Calculated properties

Task: estimate the transition-state theory on r2SCAN+rVV10 result for the reaction Si-O + NH3 → Si-NH2 + H-O of one molecule with one Si-O bond in densified amorphous SiO2 (at one 1.63 Å bond picked for a low product, with the attacked Si bonded to 4 O, and the leaving O to 2 Si at an angle of 138° to the bond) (remark: not checked against measurements; the glass is a bond-switching model; other bonds change too; includes the molecule's move from another atom, where it may react more easily; no tunnelling or back reaction).
Answer: base-10 logarithm of the ZPE-inclusive rate prefactor in s⁻¹ at 25 °C 13.6, base-10 logarithm of the unimolecular rate constant in s⁻¹ for reaction of the pre-reactive complex at 400 °C 7.0, base-10 logarithm of the ZPE-inclusive rate prefactor in s⁻¹ at 400 °C 13.2, base-10 logarithm of the unimolecular rate constant in s⁻¹ for reaction of the pre-reactive complex at 900 °C 9.5 and base-10 logarithm of the ZPE-inclusive rate prefactor in s⁻¹ at 900 °C 13.1